Q: What does HSE06 ΔSCF on r2SCAN+rVV10 geometries give for a C atom (in C7H9MgO3; bonded to O and 3 C) of the adsorbed product of the step O-Mg(EtCp)* + O3 → O-Mg(EtCpO3)* (earlier: Mg(EtCp)2 binds at O-H and loses EtCp as EtCpH) on α-cristobalite SiO2 (101) with silanol number α_OH = 4.9 nm⁻² (single silanols) (coverage = 0.61/nm2) (remark: not checked against measurements; the product may have lower forms)?
A: The core-level C 1s binding-energy shift (relative to C bonded to 3 C and Mg in gaseous Mg(EtCp)2) is 1.53 eV.